compound  system  method  remark  ground-state QTAIM charge of Ga [e]  net Bader charge of the core-ionized gallium atom, core-hole charge included [e]
clean GaN(10$\bar{1}$0) surface  surface Ga atom (bonded to 3 N, and to O of the adsorbate; level with the adsorbate-free surface's top heavy atom) beside intact adsorbed iPrOH, θ = 1.01 nm⁻²  r²SCAN on r²SCAN+rVV10 geometries  at best metastable, as a reacted form is lower  1.65  1.98